When an M-phase (P21/c) ZrO2 (-111) film with 6 layers of metal ions and vacuum on both sides (with 2 H2O taken up on each face, doped with 1 Sr for Zr and 1 O vacancy per 44 Å² cell, dopants in the second cation layer) is calculated with r2SCAN on r2SCAN+rVV10 geometries (remark: not checked against measurements), the solution energy with chemical potentials set by B1 SrO and m-ZrO2 is 1.284 eV per Sr.